* AlH(N(CH3)3)* → Al(N(CH3)3)* + H* on Ru(0001): harmonic transition-state theory on RPBE//rev-vdW-DF2 log10 k_f(200 °C) in s⁻¹ 12.8, log10 k_f(300 °C) in s⁻¹ 13.0, log10 k_f(400 °C) in s⁻¹ 13.1, log10 of the site-normalized backward rate constant in s⁻¹ at unit coverages, 300 °C 12.3
* reaction MoCpCl2* → MoCl2* + (Cp)* on Mo(110): harmonic transition-state theory on optB88-vdW//rev-vdW-DF2 (remark: the same calculation in rev-vdW-DF2 missed its lab check on barriers; only an estimate, as no saddle converged) log10 k_f(200 °C) in s⁻¹ 3.6, log10 k_f(300 °C) in s⁻¹ 5.0, log10 k_f(400 °C) in s⁻¹ 6.1, log10 of the site-normalized backward rate constant in s⁻¹ at unit coverages, 300 °C 1.2